- Ta2Al4C5 in R-3m, interstitial As: r²SCAN binding energy of one added As atom -4.97 eV, volume that one added As atom takes up 14.7 Å³, change of the cell's net moment with one As atom added 0.00 μB